DFT results

Within SevenNet-l3i5+D3(BJ) (machine-learned potential), Al2 P1 Sb1 in No. 160 is found to have a volume of 24.3 Å3/atom.

Within DFT-PBE, Co6 Fe1 Pt7 in No. 123 (at p = 10 GPa) is found to have a volume of 13.1 Å3/atom.